Within DD-PBE0 on HSE06 geometries, Si$_\text{Al}$–Ti$_\text{Al}$ in wurtzite aluminum nitride [P6$_{3}$mc, No. 186] (charge 0, spin 1, about C1 symmetry, nucleus: Al with 4 N at 1.83 to 1.90 Å, 3.16 Å from the atom with the most spin) is found to have an aluminum-27 nuclear quadrupole coupling eQV_zz/h of -4.21 MHz and a N↑ − N↓ in the atom's Voronoi cell of 0.009 electrons.
Within PBEsol on HSE06 geometries, Ge$_\text{Al}$–Si$_\text{Al}$ in corundum (alumina) (charge +1, spin 1/2, about C1 symmetry, nucleus: Al with 6 O at 1.84 to 2.00 Å, 3.43 Å from the atom with the most spin) (remark: this charge is never the stable one) is found to have an aluminum-27 nuclear quadrupole coupling eQV_zz/h of -3.29 MHz and a N↑ − N↓ in the atom's Voronoi cell of 0.003 electrons.